Calculated properties

A surface Al atom (bonded to 4 O, and to O of the adsorbate; 2.4 Å below the adsorbate-free surface's top heavy atom) beside intact adsorbed H2O on pristine am-Al2O3 surface (surface concentration Γ = 0.90 nm⁻²) was studied in PBEsol ΔSCF on r2SCAN+rVV10 geometries (remark: one small patch, and a learned potential made the glass; at best metastable, as a reacted form is lower), where its core-level Al 2p3/2 binding-energy shift (relative to the substrate's own line) equals 0.35 eV.